Simulation summary

compound; symmetry; functional; shear modulus (Hill average) [GPa]; Young's modulus (Hill average) [GPa]; elastic constant C11 [GPa]; elastic constant C12 [GPa]; elastic constant C13 [GPa]; elastic constant C33 [GPa]
AuCuAl4; I422, tetragonal; PET-OMAD-S (machine-learned potential); 32.30; 88.07; 156.3; 82.45; 78.81; 175.0